First-principles data

AgAuPtY [#119], under uniaxial strain of +1% in the [001] direction
functional: PET-OMat-S (machine-learned potential)
remark: without LO-TO splitting
maximum zone-center phonon frequency (no LO-TO splitting): 182 cm^-1

TiY3B8 [#191]
functional: DFT-PBEsol
elastic modulus C33: 348.1 GPa
elastic modulus C44: 180.8 GPa
largest normal-mode wavenumber at the simulation cell's Brillouin-zone center: 800.3 cm^-1
excess enthalpy over a mechanical mixture of P6/mmm YB2 and P6/mmm TiB2: 70.78 meV atom⁻¹
ν_VRH: 0.144
longitudinal wave speed cL in a polycrystal: 9.029 km s⁻¹